Simulation summary

## Ge(110) with one H on each top Ge atom, etch step (*Ge)(*GeH)2GeCl + Cl(g) → (*GeH)2GeCl2 + *Ge• (Cl• breaking the Ge-Ge back bond), cell area 1.36 nm²
r²SCAN+rVV10 results
new Ge–Cl bond length in the product: 2.18 angstrom